We ran r²SCAN shifted to the HSE06 gap with spin–orbit coupling on rhombohedral Bi2TeS2 (R-3m, no. 166) and found that its refractive index perpendicular to the c axis at 589 nm is 5.16 and its refractive index along the c axis at 589 nm is 5.34.
We ran r²SCAN shifted to the HSE06 gap on La(SH)3 (P63/m) and found that its refractive index perpendicular to the c axis at 589 nm is 2.17 and its refractive index along the c axis at 589 nm is 2.20.